Calculated properties

r2SCAN+rVV10 run on clean copper (111) surface, (benzene)(1,3-cyclohexadiene)ruthenium adsorbed on a full inhibitor layer of butanethiol (bound by BuSH → C4H9S* + ½ H2; 6.1 per nm²), simulation cell cross-section 1.48 nm² (remark: not checked against measurements) finished: adsorption energy of the intact molecule, negative when bound = -0.38 eV
r2SCAN+rVV10 run on TiN(100) (clean surface), MoCl5 adsorbed on a full inhibitor layer of p-toluidine (bound by toluidine → C7H8N* + ½ H2; 5.6 per nm²), simulation cell cross-section 1.78 nm² (remark: not checked against measurements; the adsorbed precursor is ionized, so this holds only at about one per cell) finished: adsorption energy of the intact molecule, negative when bound = -1.34 eV
rev-vdW-DF2//r2SCAN+rVV10 run on clean ruthenium (0001) surface, tetrakis(dimethylamido)hafnium adsorbed on a full inhibitor layer of 1,2-ethanedithiol (bound by ethanedithiol → C2H5S2* + ½ H2; 3.2 per nm²), less one molecule per cell,, simulation cell cross-section 1.57 nm² (remark: not checked against measurements) finished: adsorption energy of the intact molecule, negative when bound = -0.96 eV
rev-vdW-DF2//r2SCAN+rVV10 run on amorphous HfO2 with 6.7×10¹⁴ OH/cm², trimethylindium adsorbed on a full inhibitor layer of butanethiol (bound by BuSH + OH* → C4H9S* + H2O; 3.3 per nm²), simulation cell cross-section 1.19 nm² (remark: not checked against measurements; one patch of a glass that a learned potential made) finished: adsorption energy of the intact molecule, negative when bound = -0.78 eV
r2SCAN+rVV10 run on clean tungsten (110) surface, tricarbonyl(cycloheptatriene)molybdenum adsorbed on a full inhibitor layer of butanethiol (bound by BuSH → C4H9S* + ½ H2; 6.1 per nm²), less one molecule per cell,, simulation cell cross-section 1.48 nm² (remark: not checked against measurements; it binds more strongly between the inhibitors; the reference layer relaxed to a lower form) finished: adsorption energy of the intact molecule, negative when bound = -0.74 eV
optB88-vdW//r2SCAN+rVV10 run on amorphous SiO2 with 4.1×10¹⁴ OH/cm², tricarbonyl(trimethylenemethane)ruthenium adsorbed on a full inhibitor layer of octylphosphonic acid (bound by OctPO3H2 + OH* → PC8H18O3* + H2O; 4.1 per nm²), less one molecule per cell,, simulation cell cross-section 1.45 nm² (remark: not checked against measurements; one patch of a glass that a learned potential made; the reference layer relaxed to a lower form; the slab has a lower form) finished: adsorption energy of the intact molecule, negative when bound = -0.76 eV
r2SCAN+rVV10 run on amorphous WO3, OH coverage 4.1 nm⁻² (native WOx model), tricarbonyl(trimethylenemethane)ruthenium adsorbed on a full inhibitor layer of 3-hexyne (bound by hexyne + H* → C6H11*; 2.7 per nm²), less one molecule per cell,, simulation cell cross-section 1.46 nm² (remark: not checked against measurements; one patch of a glass that a learned potential made) finished: adsorption energy of the intact molecule, negative when bound = -0.73 eV